{"formula": "As2Be2Bi2GeSn", "sg": "C2", "xc": "PET-OMAD-S (machine-learned potential)", "B_0 [GPa]": 54}
{"formula": "Zr4NiCu", "sg": "P4/mmm", "xc": "MACE-MPA-0 (machine-learned potential)", "B_0 [GPa]": 118}
{"formula": "N5PSr9", "sg": "Cm", "xc": "GGA-PBEsol", "B_0 [GPa]": 45}
{"formula": "TiNbW2N4", "sg": "Pmm2", "xc": "GGA-PBEsol", "B_0 [GPa]": 357}